First-principles data

We ran DD-RSH-CAM on the Naᵢ defect in silicon carbodiimide nitride (Si₂CN₄) [Aea2] and found that its shortest Na–N bond length, q = +1 is 2.41 angstrom and its shortest Na–N bond length, q = 0 is 2.32 angstrom.
We ran DD-RSH-CAM on interstitial Na in Al7BN8 [Cm] (an ordered alloy) (remark: this charge state isn't settled) and found that its shortest Na–N bond length, q = +1 is 2.01 angstrom, its shortest Na–B bond length, q = -1 is 2.03 angstrom and its shortest Na–N bond length, q = -3 is 2.07 angstrom.
When the Na_B defect in h-boron nitride [P6₃/mmc] is calculated with r2SCAN+rVV10, the shortest Na–N bond length, q = -1 is 2.24 angstrom, the Na dopant offset from the lattice site at q = -1 is 1.23 angstrom, the shortest Na–N bond length, q = -2 is 2.16 angstrom and the Na dopant offset from the lattice site at q = -2 is 1.02 angstrom.
We ran r2SCAN meta-GGA on the Naᵢ defect in wurtzite gallium(III) nitride and found that its shortest Na–N bond length, q = +1 is 2.12 angstrom.